Computed values

formula, space group, case, method, D(E) averaged from about 0.4 eV below to about 0.4 eV above EF [states/eV per atom]
SSiTh, I4/mmm, "arsenic dopant on a silicon site, sublattice concentration 1/10", r2SCAN, 0.210
Mo3ReSe8, Pmm2, "bismuth dopant on a molybdenum site (site 1 of 3), sublattice concentration 1/6", PBE+D3(BJ), 0.503